Simulation summary

Br2 Cl4 Cs2 V1 [I4/mmm], strontium atom occupying a cesium lattice site, 1 of 8 replaced by r2SCAN => electronic density of states near the Fermi level (within about 0.4 eV) 0.218 states/eV per atom, spin polarisation of the electronic states near the Fermi level 99.82 %, total spin moment per cell 5 Bohr magnetons, largest on-site spin moment 1.436 Bohr magnetons
Cu2 In1 O4 [I4_1/a], neutral indium vacancy, simulation box of 28 atoms by r2SCAN => electronic density of states near the Fermi level (within about 0.4 eV) 0.251 states/eV per atom, total spin moment per cell 0.000 Bohr magnetons, largest on-site spin moment 0.000 Bohr magnetons
N6 Nb3 Ti1 Zr2 [P3m1] by N12 => electronic density of states near the Fermi level (within about 0.4 eV) 0.369 states/eV per atom
Hf1 Mn4 V1 [F-43m] by PBEsol => electronic density of states near the Fermi level (within about 0.4 eV) 1.431 states/eV per atom, spin polarisation of the electronic states near the Fermi level 7.57 %, largest on-site spin moment 0.560 Bohr magnetons
Sc2Ge2Te5 [R3m], neutral Ge interstitial, 36-atom cell by OFR2 => electronic density of states near the Fermi level (within about 0.4 eV) 0.240 states/eV per atom
Au2 Nb1 [P6/mmm] by HSE06 => electronic density of states near the Fermi level (within about 0.4 eV) 0.251 states/eV per atom
Bi1 Pd6 Ta1 [P4/mmm] by HSE12s => electronic density of states near the Fermi level (within about 0.4 eV) 0.438 states/eV per atom
Ge2 Pb1 Sr2 [Cmmm], neutral oxygen at an interstitial site, simulation box of 30 atoms by vdW-DF2 => electronic density of states near the Fermi level (within about 0.4 eV) 0.379 states/eV per atom
C1 Cr1 Hf1 N1 [P4/mmm], titanium atom occupying a hafnium lattice site, 1 of 8 replaced by r2SCAN => electronic density of states near the Fermi level (within about 0.4 eV) 0.110 states/eV per atom, total spin moment per cell 0.000 Bohr magnetons, largest on-site spin moment 2.477 Bohr magnetons
L10 NiFe by r²SCAN+rVV10 => electronic density of states near the Fermi level (within about 0.4 eV) 0.612 states/eV per atom, spin polarisation of the electronic states near the Fermi level -56.61 %, largest on-site spin moment 2.943 Bohr magnetons [experiment: Fe0.5Ni0.5 (alloy, Fm-3m): ordered moment 2.54 μB (single crystal, for Fe, 300 K, disordered, neutron scattering)]
Cu1 Pt7 [Fm-3m], palladium atom occupying a copper lattice site, 1 of 4 replaced by PBEsol => electronic density of states near the Fermi level (within about 0.4 eV) 1.272 states/eV per atom
Al5 Mo1 [C2/c], gold atom occupying an aluminum lattice site (next to 10 Al and 2 Mo), 1 of 30 replaced by PBEsol => electronic density of states near the Fermi level (within about 0.4 eV) 0.212 states/eV per atom
Ge3 O1 Ti5 [P6_3/mcm], neutral germanium vacancy, simulation box of 36 atoms by r2SCAN (remark: doubtful: the average over energy may be far from the value at the Fermi level itself, and can even change the other way) => electronic density of states near the Fermi level (within about 0.4 eV) 0.606 states/eV per atom
orthorhombic copper germanium selenide by optB86b-vdW => electronic density of states near the Fermi level (within about 0.4 eV) 0.201 states/eV per atom
B1 Te1 Zr2 [P6_3/mmc], neutral zirconium vacancy, simulation box of 32 atoms by MS-PBEl => electronic density of states near the Fermi level (within about 0.4 eV) 0.472 states/eV per atom
Hf3 N8 Sc5 [R-3m], sulfur atom occupying a nitrogen lattice site (next to 3 Hf and 3 Sc), 1 of 16 replaced by HSE06 => electronic density of states near the Fermi level (within about 0.4 eV) 0.190 states/eV per atom